First-principles data

[LDA on r2SCAN+rVV10 geometries] ferroelectric Pca2_1 ZrO2(001) film sandwiched between W(110) electrodes under short-circuit conditions, 8 cation planes thick, bcc W strained to fit the film, abrupt single-domain model, polarization counted from cubic fluorite, with 1 O added for each outermost cation at its top interface, polarized away from the top interface (remark: not checked against measurements; includes any change in the interface's reconstruction): O insertion energy at the stoichiometric interface (μ_O from O2 at 0 K, no correction applied) = -4.29 eV per O added